Computed values

TiNbAl2 [P4/mmm], superlattice, 1/1 stacking | r²SCAN+SOC | volume 16 Å³/atom